Computed values

| formula | space group | theory | volume [Å³/atom] |
|---|---|---|---|
| orthorhombic Sr₂MgZnSi₂ | Pmc2₁, no. 26 | DFT-r2SCAN | 25 |